Relaxed structures from a DFT study of the reaction GeH3* → GeH2* + H* (decomposition of an adsorbed fragment; the group's H moves to a surface Ge atom that is two bonds from its site, and its Ge atom bonds to a surface Ge atom that is two bonds from its site) at the two atoms of one dimer (Ge-GeH3 and Ge-H) on otherwise clean Ge(001)-2×1, strained by −3.0% in its plane

They can include metastable forms and reference structures, such as a clean host or a free molecule. Learned potentials proposed many of the starting structures, and made any amorphous part.

A slab (Ge113H36), relaxed in r2SCAN+rVV10 with the first 64 atoms held:
149
Lattice="15.5209 0 0 0 15.5209 0 0 0 25" pbc="T T F"
H 1.94 0.792 6
H 5.82 0.792 6
H 9.701 0.792 6
H 13.581 0.792 6
H 1.94 3.088 6
H 5.82 3.088 6
H 9.701 3.088 6
H 13.581 3.088 6
H 1.94 4.672 6
H 5.82 4.672 6
H 9.701 4.672 6
H 13.581 4.672 6
H 1.94 6.968 6
H 5.82 6.968 6
H 9.701 6.968 6
H 13.581 6.968 6
H 1.94 8.552 6
H 5.82 8.552 6
H 9.701 8.552 6
H 13.581 8.552 6
H 1.94 10.849 6
H 5.82 10.849 6
H 9.701 10.849 6
H 13.581 10.849 6
H 1.94 12.433 6
H 5.82 12.433 6
H 9.701 12.433 6
H 13.581 12.433 6
H 1.94 14.729 6
H 5.82 14.729 6
H 9.701 14.729 6
H 13.581 14.729 6
Ge 1.94 1.94 7.026
Ge 5.82 1.94 7.026
Ge 9.701 1.94 7.026
Ge 13.581 1.94 7.026
Ge 1.94 5.82 7.026
Ge 5.82 5.82 7.026
Ge 9.701 5.82 7.026
Ge 13.581 5.82 7.026
Ge 1.94 9.701 7.026
Ge 5.82 9.701 7.026
Ge 9.701 9.701 7.026
Ge 13.581 9.701 7.026
Ge 1.94 13.581 7.026
Ge 5.82 13.581 7.026
Ge 9.701 13.581 7.026
Ge 13.581 13.581 7.026
Ge 0 1.94 8.47
Ge 3.88 1.94 8.47
Ge 7.76 1.94 8.47
Ge 11.641 1.94 8.47
Ge 0 5.82 8.47
Ge 3.88 5.82 8.47
Ge 7.76 5.82 8.47
Ge 11.641 5.82 8.47
Ge 0 9.701 8.47
Ge 3.88 9.701 8.47
Ge 7.76 9.701 8.47
Ge 11.641 9.701 8.47
Ge 0 13.581 8.47
Ge 3.88 13.581 8.47
Ge 7.76 13.581 8.47
Ge 11.641 13.581 8.47
Ge 3.897 0 9.909
Ge 7.705 0 9.917
Ge 11.653 -0.001 9.91
Ge 15.463 0 9.915
Ge 3.932 3.879 9.912
Ge 7.747 3.878 9.902
Ge 11.699 3.878 9.914
Ge 15.502 3.882 9.908
Ge 3.891 7.76 9.906
Ge 7.714 7.761 9.909
Ge 11.664 7.76 9.905
Ge 15.461 7.761 9.917
Ge 3.932 11.642 9.912
Ge 7.747 11.643 9.903
Ge 11.699 11.642 9.914
Ge 15.503 11.64 9.909
Ge 1.92 -0.001 11.274
Ge 9.678 0 11.285
Ge 1.958 3.882 11.274
Ge 9.719 3.882 11.267
Ge 1.918 7.76 11.277
Ge 9.689 7.76 11.267
Ge 1.958 11.642 11.274
Ge 9.719 11.641 11.269
Ge 5.793 0 11.439
Ge 13.549 0 11.438
Ge 5.849 3.872 11.424
Ge 13.61 3.887 11.441
Ge 5.797 7.76 11.419
Ge 13.552 7.761 11.446
Ge 5.849 11.648 11.424
Ge 13.61 11.633 11.442
Ge 1.941 1.941 12.696
Ge 9.706 1.948 12.7
Ge 1.943 5.819 12.703
Ge 9.749 5.816 12.674
Ge 1.942 9.703 12.7
Ge 9.748 9.705 12.672
Ge 1.942 13.581 12.701
Ge 9.707 13.574 12.705
Ge 5.823 1.942 12.924
Ge 13.584 1.942 12.921
Ge 5.804 5.817 12.895
Ge 13.568 5.82 12.937
Ge 5.803 9.702 12.896
Ge 13.568 9.701 12.939
Ge 5.824 13.577 12.922
Ge 13.585 13.579 12.92
Ge 7.845 5.85 14.22
Ge 7.845 9.668 14.219
Ge 0.073 1.802 14.305
Ge 7.833 1.795 14.309
Ge 3.812 2.079 14.302
Ge 11.577 2.079 14.309
Ge 3.817 5.68 14.308
Ge 11.545 5.723 14.305
Ge 0.068 5.959 14.306
Ge 0.069 9.56 14.305
Ge 3.814 9.841 14.306
Ge 11.543 9.799 14.304
Ge 3.815 13.442 14.306
Ge 11.581 13.443 14.312
Ge 0.07 13.717 14.307
Ge 7.831 13.723 14.312
Ge 2.903 0 15.122
Ge 10.665 0 15.123
Ge 0.982 3.882 15.124
Ge 2.911 7.76 15.127
Ge 0.982 11.637 15.124
Ge 8.793 3.839 15.151
Ge 8.793 11.679 15.15
Ge 11.009 7.761 15.517
Ge 8.519 7.759 15.561
Ge 0.537 0 15.976
Ge 8.297 -0.001 15.977
Ge 3.353 3.877 15.977
Ge 11.16 3.899 15.974
Ge 0.542 7.76 15.977
Ge 3.353 11.642 15.978
Ge 11.159 11.621 15.974
H 11.513 7.762 16.971
H 5.79 7.779 17.27
Ge 7.278 7.761 17.631
H 7.569 6.505 18.447
H 7.597 8.999 18.463

A slab (Ge113H36), relaxed in r2SCAN+rVV10 with the first 64 atoms held:
149
Lattice="15.5209 0 0 0 15.5209 0 0 0 25" pbc="T T F"
H 1.94 0.792 6
H 5.82 0.792 6
H 9.701 0.792 6
H 13.581 0.792 6
H 1.94 3.088 6
H 5.82 3.088 6
H 9.701 3.088 6
H 13.581 3.088 6
H 1.94 4.672 6
H 5.82 4.672 6
H 9.701 4.672 6
H 13.581 4.672 6
H 1.94 6.968 6
H 5.82 6.968 6
H 9.701 6.968 6
H 13.581 6.968 6
H 1.94 8.552 6
H 5.82 8.552 6
H 9.701 8.552 6
H 13.581 8.552 6
H 1.94 10.849 6
H 5.82 10.849 6
H 9.701 10.849 6
H 13.581 10.849 6
H 1.94 12.433 6
H 5.82 12.433 6
H 9.701 12.433 6
H 13.581 12.433 6
H 1.94 14.729 6
H 5.82 14.729 6
H 9.701 14.729 6
H 13.581 14.729 6
Ge 1.94 1.94 7.026
Ge 5.82 1.94 7.026
Ge 9.701 1.94 7.026
Ge 13.581 1.94 7.026
Ge 1.94 5.82 7.026
Ge 5.82 5.82 7.026
Ge 9.701 5.82 7.026
Ge 13.581 5.82 7.026
Ge 1.94 9.701 7.026
Ge 5.82 9.701 7.026
Ge 9.701 9.701 7.026
Ge 13.581 9.701 7.026
Ge 1.94 13.581 7.026
Ge 5.82 13.581 7.026
Ge 9.701 13.581 7.026
Ge 13.581 13.581 7.026
Ge 0 1.94 8.47
Ge 3.88 1.94 8.47
Ge 7.76 1.94 8.47
Ge 11.641 1.94 8.47
Ge 0 5.82 8.47
Ge 3.88 5.82 8.47
Ge 7.76 5.82 8.47
Ge 11.641 5.82 8.47
Ge 0 9.701 8.47
Ge 3.88 9.701 8.47
Ge 7.76 9.701 8.47
Ge 11.641 9.701 8.47
Ge 0 13.581 8.47
Ge 3.88 13.581 8.47
Ge 7.76 13.581 8.47
Ge 11.641 13.581 8.47
Ge 3.937 0 9.914
Ge 7.748 0 9.909
Ge 11.696 0 9.916
Ge 15.503 0.001 9.909
Ge 3.898 3.88 9.908
Ge 7.704 3.879 9.915
Ge 11.654 3.878 9.903
Ge 15.468 3.879 9.912
Ge 3.939 7.76 9.917
Ge 7.738 7.761 9.906
Ge 11.687 7.76 9.909
Ge 15.508 7.761 9.908
Ge 3.898 11.64 9.907
Ge 7.704 11.642 9.915
Ge 11.655 11.643 9.902
Ge 15.468 11.642 9.912
Ge 1.959 0.002 11.273
Ge 9.723 0 11.282
Ge 1.922 3.881 11.274
Ge 9.684 3.883 11.272
Ge 1.962 7.762 11.277
Ge 9.714 7.76 11.269
Ge 1.922 11.64 11.273
Ge 9.685 11.636 11.27
Ge 5.85 0 11.435
Ge 13.607 0 11.441
Ge 5.791 3.888 11.439
Ge 13.551 3.874 11.425
Ge 5.848 7.76 11.444
Ge 13.601 7.761 11.423
Ge 5.791 11.634 11.439
Ge 13.551 11.648 11.425
Ge 1.938 1.941 12.699
Ge 9.694 1.945 12.703
Ge 1.938 5.82 12.701
Ge 9.661 5.818 12.678
Ge 1.939 9.703 12.703
Ge 9.66 9.702 12.679
Ge 1.938 13.581 12.695
Ge 9.695 13.574 12.698
Ge 5.814 1.942 12.917
Ge 13.576 1.944 12.924
Ge 5.831 5.819 12.935
Ge 13.594 5.817 12.9
Ge 5.831 9.702 12.933
Ge 13.593 9.704 12.899
Ge 5.815 13.58 12.918
Ge 13.576 13.578 12.926
Ge 11.558 5.846 14.239
Ge 11.558 9.678 14.24
Ge 3.809 1.804 14.305
Ge 11.567 1.796 14.312
Ge 0.066 2.075 14.304
Ge 7.818 2.076 14.307
Ge 0.064 5.676 14.306
Ge 7.856 5.727 14.297
Ge 3.812 5.961 14.306
Ge 3.815 9.562 14.307
Ge 0.063 9.839 14.306
Ge 7.854 9.793 14.297
Ge 0.068 13.439 14.303
Ge 7.822 13.444 14.304
Ge 3.807 13.719 14.303
Ge 11.565 13.729 14.311
Ge 8.733 0 15.124
Ge 2.9 3.883 15.124
Ge 0.968 7.757 15.118
Ge 2.9 11.639 15.122
Ge 0.977 15.518 15.121
Ge 10.596 3.835 15.153
Ge 10.595 11.69 15.153
Ge 8.367 7.76 15.533
Ge 10.851 7.762 15.548
Ge 3.344 0 15.975
Ge 11.102 0.001 15.979
Ge 0.53 3.875 15.977
Ge 8.229 3.899 15.966
Ge 3.331 7.761 15.975
Ge 0.53 11.641 15.976
Ge 8.228 11.622 15.966
H 11.481 7.762 16.95
Ge 7.601 7.759 17.827
H 6.074 7.759 17.86
H 8.117 6.518 18.548
H 8.116 9.001 18.548

A slab (Ge113H36), relaxed in r2SCAN+rVV10 with the first 64 atoms held:
149
Lattice="15.5209 0 0 0 15.5209 0 0 0 25" pbc="T T F"
H 1.94 0.792 6
H 5.82 0.792 6
H 9.701 0.792 6
H 13.581 0.792 6
H 1.94 3.088 6
H 5.82 3.088 6
H 9.701 3.088 6
H 13.581 3.088 6
H 1.94 4.672 6
H 5.82 4.672 6
H 9.701 4.672 6
H 13.581 4.672 6
H 1.94 6.968 6
H 5.82 6.968 6
H 9.701 6.968 6
H 13.581 6.968 6
H 1.94 8.552 6
H 5.82 8.552 6
H 9.701 8.552 6
H 13.581 8.552 6
H 1.94 10.849 6
H 5.82 10.849 6
H 9.701 10.849 6
H 13.581 10.849 6
H 1.94 12.433 6
H 5.82 12.433 6
H 9.701 12.433 6
H 13.581 12.433 6
H 1.94 14.729 6
H 5.82 14.729 6
H 9.701 14.729 6
H 13.581 14.729 6
Ge 1.94 1.94 7.026
Ge 5.82 1.94 7.026
Ge 9.701 1.94 7.026
Ge 13.581 1.94 7.026
Ge 1.94 5.82 7.026
Ge 5.82 5.82 7.026
Ge 9.701 5.82 7.026
Ge 13.581 5.82 7.026
Ge 1.94 9.701 7.026
Ge 5.82 9.701 7.026
Ge 9.701 9.701 7.026
Ge 13.581 9.701 7.026
Ge 1.94 13.581 7.026
Ge 5.82 13.581 7.026
Ge 9.701 13.581 7.026
Ge 13.581 13.581 7.026
Ge 0 1.94 8.47
Ge 3.88 1.94 8.47
Ge 7.76 1.94 8.47
Ge 11.641 1.94 8.47
Ge 0 5.82 8.47
Ge 3.88 5.82 8.47
Ge 7.76 5.82 8.47
Ge 11.641 5.82 8.47
Ge 0 9.701 8.47
Ge 3.88 9.701 8.47
Ge 7.76 9.701 8.47
Ge 11.641 9.701 8.47
Ge 0 13.581 8.47
Ge 3.88 13.581 8.47
Ge 7.76 13.581 8.47
Ge 11.641 13.581 8.47
Ge 3.896 -0.001 9.909
Ge 7.705 0 9.917
Ge 11.652 -0.001 9.91
Ge 15.463 0 9.915
Ge 3.932 3.879 9.912
Ge 7.746 3.879 9.902
Ge 11.699 3.878 9.914
Ge 15.502 3.881 9.908
Ge 3.891 7.76 9.906
Ge 7.714 7.761 9.91
Ge 11.664 7.76 9.905
Ge 15.461 7.761 9.917
Ge 3.932 11.642 9.912
Ge 7.747 11.643 9.903
Ge 11.699 11.642 9.914
Ge 15.503 11.641 9.908
Ge 1.92 0.001 11.274
Ge 9.678 0 11.285
Ge 1.958 3.883 11.274
Ge 9.718 3.883 11.267
Ge 1.918 7.76 11.278
Ge 9.688 7.76 11.268
Ge 1.958 11.643 11.274
Ge 9.72 11.641 11.269
Ge 5.793 0 11.439
Ge 13.549 0 11.437
Ge 5.849 3.872 11.424
Ge 13.61 3.887 11.441
Ge 5.797 7.76 11.42
Ge 13.552 7.76 11.446
Ge 5.849 11.647 11.424
Ge 13.61 11.633 11.441
Ge 1.94 1.942 12.696
Ge 9.706 1.949 12.7
Ge 1.942 5.82 12.705
Ge 9.748 5.816 12.675
Ge 1.942 9.704 12.7
Ge 9.748 9.706 12.672
Ge 1.942 13.582 12.701
Ge 9.708 13.575 12.706
Ge 5.823 1.942 12.924
Ge 13.584 1.941 12.921
Ge 5.804 5.817 12.896
Ge 13.569 5.819 12.937
Ge 5.803 9.702 12.897
Ge 13.569 9.701 12.938
Ge 5.824 13.577 12.922
Ge 13.585 13.578 12.92
Ge 7.844 5.851 14.223
Ge 7.844 9.669 14.221
Ge 0.072 1.802 14.305
Ge 7.833 1.795 14.308
Ge 3.811 2.078 14.302
Ge 11.578 2.078 14.308
Ge 3.817 5.679 14.31
Ge 11.545 5.721 14.305
Ge 0.067 5.958 14.307
Ge 0.069 9.559 14.305
Ge 3.813 9.839 14.306
Ge 11.544 9.799 14.304
Ge 3.816 13.44 14.306
Ge 11.582 13.441 14.314
Ge 0.07 13.716 14.307
Ge 7.831 13.723 14.312
Ge 10.665 -0.001 15.122
Ge 8.794 3.839 15.149
Ge 0.979 3.881 15.126
Ge 2.912 7.758 15.128
Ge 0.981 11.636 15.124
Ge 2.903 15.519 15.12
Ge 8.794 11.679 15.151
Ge 11.01 7.76 15.514
Ge 8.521 7.76 15.561
Ge 0.537 -0.001 15.975
Ge 8.297 0 15.976
Ge 3.351 3.875 15.978
Ge 11.161 3.898 15.974
Ge 0.542 7.759 15.976
Ge 3.353 11.64 15.978
Ge 11.161 11.619 15.975
H 11.513 7.763 16.969
H 5.817 7.771 17.323
Ge 7.312 7.764 17.649
H 7.632 6.516 18.467
H 7.644 9.009 18.467

A slab (Ge113H36), relaxed in r2SCAN+rVV10 with the first 64 atoms held:
149
Lattice="15.5209 0 0 0 15.5209 0 0 0 25" pbc="T T F"
H 1.94 0.792 6
H 5.82 0.792 6
H 9.701 0.792 6
H 13.581 0.792 6
H 1.94 3.088 6
H 5.82 3.088 6
H 9.701 3.088 6
H 13.581 3.088 6
H 1.94 4.672 6
H 5.82 4.672 6
H 9.701 4.672 6
H 13.581 4.672 6
H 1.94 6.968 6
H 5.82 6.968 6
H 9.701 6.968 6
H 13.581 6.968 6
H 1.94 8.552 6
H 5.82 8.552 6
H 9.701 8.552 6
H 13.581 8.552 6
H 1.94 10.849 6
H 5.82 10.849 6
H 9.701 10.849 6
H 13.581 10.849 6
H 1.94 12.433 6
H 5.82 12.433 6
H 9.701 12.433 6
H 13.581 12.433 6
H 1.94 14.729 6
H 5.82 14.729 6
H 9.701 14.729 6
H 13.581 14.729 6
Ge 1.94 1.94 7.026
Ge 5.82 1.94 7.026
Ge 9.701 1.94 7.026
Ge 13.581 1.94 7.026
Ge 1.94 5.82 7.026
Ge 5.82 5.82 7.026
Ge 9.701 5.82 7.026
Ge 13.581 5.82 7.026
Ge 1.94 9.701 7.026
Ge 5.82 9.701 7.026
Ge 9.701 9.701 7.026
Ge 13.581 9.701 7.026
Ge 1.94 13.581 7.026
Ge 5.82 13.581 7.026
Ge 9.701 13.581 7.026
Ge 13.581 13.581 7.026
Ge 0 1.94 8.47
Ge 3.88 1.94 8.47
Ge 7.76 1.94 8.47
Ge 11.641 1.94 8.47
Ge 0 5.82 8.47
Ge 3.88 5.82 8.47
Ge 7.76 5.82 8.47
Ge 11.641 5.82 8.47
Ge 0 9.701 8.47
Ge 3.88 9.701 8.47
Ge 7.76 9.701 8.47
Ge 11.641 9.701 8.47
Ge 0 13.581 8.47
Ge 3.88 13.581 8.47
Ge 7.76 13.581 8.47
Ge 11.641 13.581 8.47
Ge 3.906 0.003 9.922
Ge 7.714 0.003 9.927
Ge 11.629 0.007 9.922
Ge 15.458 0 9.921
Ge 3.926 3.874 9.907
Ge 7.741 3.877 9.891
Ge 11.716 3.866 9.894
Ge 15.513 3.881 9.908
Ge 3.898 7.765 9.905
Ge 7.728 7.764 9.908
Ge 11.683 7.773 9.889
Ge 15.475 7.76 9.921
Ge 3.937 11.639 9.926
Ge 7.744 11.641 9.91
Ge 11.664 11.632 9.934
Ge 15.492 11.639 9.916
Ge 9.733 3.836 11.211
Ge 9.723 7.814 11.239
Ge 9.67 0.023 11.33
Ge 1.962 3.884 11.28
Ge 1.93 7.757 11.282
Ge 1.952 11.641 11.276
Ge 9.688 11.623 11.317
Ge 1.918 15.517 11.276
Ge 13.532 0.004 11.435
Ge 5.839 3.856 11.409
Ge 13.615 3.877 11.428
Ge 5.805 7.779 11.414
Ge 13.558 7.764 11.436
Ge 13.587 11.627 11.444
Ge 5.809 0.007 11.466
Ge 5.858 11.643 11.454
Ge 9.834 5.814 12.502
Ge 1.917 1.939 12.695
Ge 9.625 1.988 12.745
Ge 1.971 5.819 12.716
Ge 1.926 9.701 12.698
Ge 9.672 9.678 12.747
Ge 1.935 13.579 12.707
Ge 9.673 13.582 12.709
Ge 13.538 1.942 12.947
Ge 5.813 5.817 12.865
Ge 13.584 5.811 12.938
Ge 13.545 13.578 12.939
Ge 5.838 1.962 12.979
Ge 5.836 9.691 12.962
Ge 13.534 9.69 12.972
Ge 5.849 13.586 12.969
Ge 7.959 5.805 13.938
Ge 11.528 5.694 14.223
Ge 0.048 1.798 14.305
Ge 3.786 2.071 14.296
Ge 11.513 2.159 14.304
Ge 3.853 5.67 14.326
Ge 0.083 5.95 14.301
Ge 0.057 9.551 14.307
Ge 3.798 9.833 14.297
Ge 11.499 9.781 14.33
Ge 3.812 13.432 14.312
Ge 11.534 13.416 14.314
Ge 0.05 13.709 14.301
Ge 7.877 13.655 14.336
Ge 7.828 1.977 14.425
Ge 7.841 9.665 14.37
Ge 10.565 0.018 15.119
Ge 0.986 3.869 15.133
Ge 2.91 7.749 15.127
Ge 0.972 11.631 15.127
Ge 2.886 15.511 15.129
Ge 10.907 7.696 15.536
Ge 8.583 4.104 15.617
Ge 8.44 7.544 15.612
Ge 8.572 11.662 15.652
Ge 8.259 0.022 15.999
Ge 3.352 3.863 15.991
Ge 11.091 3.966 16.045
Ge 0.544 7.745 15.984
Ge 3.337 11.632 15.985
Ge 0.517 15.51 15.978
Ge 11.081 11.62 16.055
H 11.507 7.623 16.951
H 7.793 11.66 16.985
H 6.063 5.823 17.123
Ge 7.6 5.79 17.187
H 8.027 5.861 18.661

A slab (Ge113H38), relaxed in r2SCAN+rVV10 with the first 64 atoms held:
151
Lattice="15.5209 0 0 0 15.5209 0 0 0 25" pbc="T T F"
H 1.94 0.792 6
H 5.82 0.792 6
H 9.701 0.792 6
H 13.581 0.792 6
H 1.94 3.088 6
H 5.82 3.088 6
H 9.701 3.088 6
H 13.581 3.088 6
H 1.94 4.672 6
H 5.82 4.672 6
H 9.701 4.672 6
H 13.581 4.672 6
H 1.94 6.968 6
H 5.82 6.968 6
H 9.701 6.968 6
H 13.581 6.968 6
H 1.94 8.552 6
H 5.82 8.552 6
H 9.701 8.552 6
H 13.581 8.552 6
H 1.94 10.849 6
H 5.82 10.849 6
H 9.701 10.849 6
H 13.581 10.849 6
H 1.94 12.433 6
H 5.82 12.433 6
H 9.701 12.433 6
H 13.581 12.433 6
H 1.94 14.729 6
H 5.82 14.729 6
H 9.701 14.729 6
H 13.581 14.729 6
Ge 1.94 1.94 7.026
Ge 5.82 1.94 7.026
Ge 9.701 1.94 7.026
Ge 13.581 1.94 7.026
Ge 1.94 5.82 7.026
Ge 5.82 5.82 7.026
Ge 9.701 5.82 7.026
Ge 13.581 5.82 7.026
Ge 1.94 9.701 7.026
Ge 5.82 9.701 7.026
Ge 9.701 9.701 7.026
Ge 13.581 9.701 7.026
Ge 1.94 13.581 7.026
Ge 5.82 13.581 7.026
Ge 9.701 13.581 7.026
Ge 13.581 13.581 7.026
Ge 0 1.94 8.47
Ge 3.88 1.94 8.47
Ge 7.76 1.94 8.47
Ge 11.641 1.94 8.47
Ge 0 5.82 8.47
Ge 3.88 5.82 8.47
Ge 7.76 5.82 8.47
Ge 11.641 5.82 8.47
Ge 0 9.701 8.47
Ge 3.88 9.701 8.47
Ge 7.76 9.701 8.47
Ge 11.641 9.701 8.47
Ge 0 13.581 8.47
Ge 3.88 13.581 8.47
Ge 7.76 13.581 8.47
Ge 11.641 13.581 8.47
Ge 3.907 0.003 9.918
Ge 7.709 0.002 9.923
Ge 11.633 0.007 9.918
Ge 15.464 0.001 9.913
Ge 3.932 3.872 9.905
Ge 7.745 3.875 9.9
Ge 11.712 3.865 9.893
Ge 15.513 3.88 9.908
Ge 3.897 7.767 9.9
Ge 7.721 7.764 9.906
Ge 11.685 7.775 9.888
Ge 15.481 7.762 9.911
Ge 3.934 11.639 9.921
Ge 7.737 11.64 9.913
Ge 11.658 11.633 9.929
Ge 15.489 11.641 9.913
Ge 9.74 3.837 11.232
Ge 9.715 7.806 11.232
Ge 1.92 0 11.273
Ge 9.667 0.022 11.317
Ge 1.966 3.886 11.278
Ge 1.931 7.761 11.278
Ge 1.949 11.647 11.274
Ge 9.685 11.615 11.319
Ge 13.543 0.004 11.427
Ge 5.838 3.854 11.416
Ge 13.61 3.877 11.427
Ge 5.797 7.779 11.411
Ge 13.571 7.768 11.425
Ge 13.58 11.632 11.439
Ge 5.804 0.006 11.462
Ge 5.847 11.641 11.453
Ge 9.832 5.822 12.518
Ge 1.923 1.941 12.695
Ge 1.981 5.825 12.71
Ge 1.923 9.706 12.696
Ge 9.643 9.666 12.748
Ge 1.932 13.585 12.704
Ge 9.651 13.584 12.699
Ge 9.616 1.97 12.752
Ge 5.812 5.82 12.838
Ge 13.576 1.941 12.92
Ge 13.629 5.821 12.896
Ge 5.815 9.687 12.941
Ge 13.565 9.695 12.934
Ge 5.825 13.583 12.944
Ge 13.582 13.584 12.91
Ge 5.834 1.949 12.964
Ge 7.947 5.812 13.939
Ge 11.579 5.822 14.19
Ge 0.059 1.795 14.313
Ge 11.542 1.99 14.284
Ge 3.794 2.067 14.296
Ge 3.865 5.673 14.318
Ge 0.098 5.95 14.299
Ge 0.058 9.548 14.312
Ge 11.518 9.685 14.276
Ge 3.793 9.834 14.295
Ge 3.806 13.435 14.311
Ge 11.549 13.549 14.263
Ge 0.059 13.712 14.31
Ge 7.845 13.68 14.319
Ge 7.813 1.902 14.434
Ge 7.802 9.637 14.378
Ge 0.991 3.87 15.124
Ge 2.921 7.745 15.121
Ge 0.966 11.63 15.126
Ge 2.891 15.512 15.129
Ge 10.541 0.006 15.206
Ge 10.878 3.95 15.542
Ge 10.918 7.708 15.538
Ge 8.391 4.06 15.554
Ge 8.432 7.544 15.567
Ge 10.887 11.625 15.576
Ge 8.404 11.667 15.576
Ge 3.361 3.865 15.975
Ge 0.55 7.745 15.976
Ge 3.334 11.63 15.976
Ge 0.521 15.513 15.981
Ge 8.183 15.508 16.007
H 11.503 3.976 16.946
H 11.519 7.658 16.953
H 7.887 11.692 17.023
H 11.497 11.654 16.985
H 6.12 5.823 17.222
Ge 7.657 5.806 17.188
H 8.174 5.809 18.636

A slab (Ge113H36), relaxed in r2SCAN+rVV10 with the first 64 atoms held:
149
Lattice="15.5209 0 0 0 15.5209 0 0 0 25" pbc="T T F"
H 1.94 0.792 6
H 5.82 0.792 6
H 9.701 0.792 6
H 13.581 0.792 6
H 1.94 3.088 6
H 5.82 3.088 6
H 9.701 3.088 6
H 13.581 3.088 6
H 1.94 4.672 6
H 5.82 4.672 6
H 9.701 4.672 6
H 13.581 4.672 6
H 1.94 6.968 6
H 5.82 6.968 6
H 9.701 6.968 6
H 13.581 6.968 6
H 1.94 8.552 6
H 5.82 8.552 6
H 9.701 8.552 6
H 13.581 8.552 6
H 1.94 10.849 6
H 5.82 10.849 6
H 9.701 10.849 6
H 13.581 10.849 6
H 1.94 12.433 6
H 5.82 12.433 6
H 9.701 12.433 6
H 13.581 12.433 6
H 1.94 14.729 6
H 5.82 14.729 6
H 9.701 14.729 6
H 13.581 14.729 6
Ge 1.94 1.94 7.026
Ge 5.82 1.94 7.026
Ge 9.701 1.94 7.026
Ge 13.581 1.94 7.026
Ge 1.94 5.82 7.026
Ge 5.82 5.82 7.026
Ge 9.701 5.82 7.026
Ge 13.581 5.82 7.026
Ge 1.94 9.701 7.026
Ge 5.82 9.701 7.026
Ge 9.701 9.701 7.026
Ge 13.581 9.701 7.026
Ge 1.94 13.581 7.026
Ge 5.82 13.581 7.026
Ge 9.701 13.581 7.026
Ge 13.581 13.581 7.026
Ge 0 1.94 8.47
Ge 3.88 1.94 8.47
Ge 7.76 1.94 8.47
Ge 11.641 1.94 8.47
Ge 0 5.82 8.47
Ge 3.88 5.82 8.47
Ge 7.76 5.82 8.47
Ge 11.641 5.82 8.47
Ge 0 9.701 8.47
Ge 3.88 9.701 8.47
Ge 7.76 9.701 8.47
Ge 11.641 9.701 8.47
Ge 0 13.581 8.47
Ge 3.88 13.581 8.47
Ge 7.76 13.581 8.47
Ge 11.641 13.581 8.47
Ge 3.906 0.003 9.916
Ge 7.711 0.002 9.924
Ge 11.63 0.007 9.921
Ge 15.465 0.001 9.912
Ge 3.932 3.871 9.905
Ge 7.744 3.876 9.903
Ge 11.712 3.864 9.894
Ge 15.514 3.88 9.907
Ge 3.895 7.767 9.897
Ge 7.721 7.764 9.907
Ge 11.683 7.775 9.889
Ge 15.481 7.762 9.91
Ge 3.934 11.639 9.922
Ge 7.736 11.64 9.915
Ge 11.659 11.633 9.93
Ge 15.49 11.641 9.912
Ge 9.741 3.833 11.235
Ge 9.717 7.81 11.24
Ge 1.92 0.002 11.272
Ge 9.668 0.025 11.326
Ge 1.966 3.887 11.278
Ge 1.931 7.761 11.277
Ge 1.949 11.647 11.273
Ge 9.686 11.618 11.322
Ge 13.543 0.002 11.425
Ge 5.837 3.853 11.417
Ge 13.612 3.877 11.425
Ge 5.792 7.779 11.406
Ge 13.571 7.766 11.424
Ge 13.582 11.631 11.438
Ge 5.802 0.006 11.458
Ge 5.847 11.64 11.456
Ge 9.83 5.816 12.521
Ge 1.92 1.943 12.694
Ge 1.98 5.825 12.71
Ge 1.921 9.707 12.695
Ge 1.931 13.586 12.702
Ge 9.643 13.581 12.71
Ge 9.605 1.979 12.769
Ge 5.806 5.822 12.835
Ge 9.635 9.677 12.758
Ge 13.578 1.94 12.916
Ge 13.628 5.819 12.895
Ge 5.811 9.683 12.94
Ge 13.565 9.693 12.932
Ge 5.821 13.586 12.943
Ge 13.582 13.583 12.907
Ge 5.83 1.946 12.964
Ge 7.939 5.82 13.936
Ge 11.587 5.806 14.199
Ge 0.057 1.793 14.312
Ge 11.554 1.996 14.289
Ge 3.79 2.066 14.295
Ge 3.863 5.672 14.318
Ge 0.097 5.948 14.298
Ge 0.057 9.544 14.31
Ge 11.527 9.688 14.283
Ge 3.79 9.831 14.294
Ge 3.803 13.434 14.31
Ge 11.559 13.527 14.27
Ge 0.058 13.71 14.307
Ge 7.833 13.69 14.324
Ge 7.797 1.893 14.444
Ge 7.791 9.633 14.386
Ge 0.985 3.868 15.126
Ge 2.919 7.743 15.123
Ge 0.962 11.627 15.123
Ge 2.887 15.51 15.126
Ge 10.56 -0.001 15.183
Ge 10.921 7.703 15.53
Ge 10.872 3.942 15.57
Ge 8.362 4.061 15.552
Ge 8.435 7.542 15.571
Ge 10.889 11.619 15.614
Ge 8.384 11.669 15.577
Ge 3.357 3.863 15.974
Ge 0.546 7.742 15.976
Ge 3.331 11.628 15.974
Ge 0.517 15.51 15.98
Ge 8.203 15.507 16.014
H 11.519 7.66 16.945
H 7.849 11.695 17.018
H 6.107 5.849 17.232
Ge 7.643 5.81 17.19
H 8.167 5.807 18.634
